- a 2-atom Ta cluster on β-Si3N4(10-10) with 4.5 NH2 and 4.5 NH per nm², lowest heaped or upright form: r2SCAN+rVV10 (remark: may include a change of the surface itself) shortest Ta-Ta bond length in the cluster 2.23 Å, shortest bond length to surface N 2.33 Å, q_B(cluster) 0.19 e, cluster net spin magnetic moment from Hirshfeld analysis 0.2 μ_B, adhesion energy relative to the free cluster frozen in its supported geometry (positive = bound) 2.94 eV